First-principles data

platinum silicide PtSi2 (No. 58) by PBEsol -> lowest optical phonon at the zone centre (negative if imaginary) 84.42 cm⁻¹
calcium bismuth oxide Ca4Bi2O (No. 139) by PBEsol+D3(BJ) -> lowest optical phonon at the zone centre (negative if imaginary) 61.44 cm⁻¹
LaFe2Ga2 intermetallic (No. 139) by optPBE-vdW -> lowest optical phonon at the zone centre (negative if imaginary) 70.32 cm⁻¹
AgNCO (Cmcm), -2% biaxial strain in the (100) plane by HSE06+D3 (remark: doubtful: it relaxed to a cell whose proportions differ from the given one's by over 8%) -> lowest optical phonon at the zone centre (negative if imaginary) -25.88 cm⁻¹
Au3PSe4 (No. 121) by PBEsol -> lowest optical phonon at the zone centre (negative if imaginary) -25.13 cm⁻¹
In4Ga3P3As4 (No. 160) by PBEsol -> lowest optical phonon at the zone centre (negative if imaginary) 29.11 cm⁻¹
LaF2I (No. 166) by PBEsol+D3 -> lowest optical phonon at the zone centre (negative if imaginary) 45.92 cm⁻¹
In2Al2PAs3 (P-4m2), -1% biaxial strain in the (110) plane by PBEsol -> lowest optical phonon at the zone centre (negative if imaginary) 54.50 cm⁻¹